First-principles data

Crystal  Symmetry  System  Theory  Remark  Net spin moment of the cell [μB]  Largest spin moment on one atom [μB]
AlScInN3  P3m1, no. 156  point defect V_N^{×} (next to 3 In and 3 Sc), 24-atom cell  AM05  doubtful: the moment doesn't fit the electron count, so bands are partly filled on this k-mesh  0.805  0.141
Hg2STe  P-4m2, no. 115  point defect Te_Hg^{×}, under -0.5% of biaxial strain in the (001) plane, 32-atom cell  r2SCAN meta-GGA  -  1.926  0.485